Computed values

According to r2SCAN+U, TlCeIn2Cl6 (R3) has an electric field gradient V_zz at Tl of 6.35 ×10²¹ V/m² and a Tl-site field-gradient asymmetry parameter of 0.00.
According to r2SCAN+rVV10, Ba2VSe4 (P21/m) has a net magnetization of 0.055 T.
At the DFT-r2SCAN level, Pd4 Si2 Sr3 (C2/m) shows a compression modulus of 69 GPa.
According to r2SCAN + spin-orbit coupling, Al1 As2 K2 Rb1 (Ibam) has a spin splitting ΔE_VB of 0.00 meV, a VB spin-splitting coefficient α of 0.00 eV Å, a conduction-band spin splitting of 0.00 meV and a conduction-band spin-splitting coefficient α of 0.00 eV Å.
At the DFT-r2SCAN level, Cs2 F5 Mg1 Rb1 (Immm) shows an electric field gradient V_zz at Cs of -14.7 ×10²¹ V/m², a Cs-site field-gradient asymmetry parameter of 0.00, a Cs quadrupolar coupling magnitude of 1.22 MHz, a highest Cs NQR frequency of 0.260 MHz, an electric field gradient V_zz at Rb of 6.79 ×10²¹ V/m² and a Rb-site field-gradient asymmetry parameter of 0.05.
According to DFT-r2SCAN, Au2 La1 Zn3 (P6/mmm) has an atomic volume of 19.2 A^3/atom.
According to r2SCAN+rVV10, Rb4SbBr (C2/c) has a per-atom electron population of the occupied Br(4p) states of 5.8 and a DOS-weighted average of E − E_VBM over occupied Br 4p states of -4.21 eV.
According to r2SCAN+rVV10, Ag1 Au2 Ge1 Te4 (I4̄2m) has an atomic volume of 30.0 A^3/atom.
According to DFT-r2SCAN, Ag3 Ba1 (Pmmn) has a DOS at the Fermi level of 0.38 per eV per atom.
According to DFT-r2SCAN, Al3 Hf1 Zr5 (P6₃/mcm) has a position of the reflectivity dip of 500 nm and a R at the reflectance dip of 48 %.
At the r2SCAN+rVV10 level, In1 S1 Sb1 Sn1 (R3m) shows a compression modulus of 39 GPa.
According to DFT-r2SCAN, Sc6CN2 (C2/m) has a per-atom electron population of the occupied Sc(3d) states of 1.7, a centre of gravity of the occupied Sc 3d states with respect to the Fermi energy of -2.09 eV, a per-atom electron population of the occupied C(2p) states of 3.5, a centre of gravity of the occupied C 2p states with respect to the Fermi energy of -2.59 eV, a per-atom electron population of the occupied N(2p) states of 4.2 and a centre of gravity of the occupied N 2p states with respect to the Fermi energy of -4.29 eV.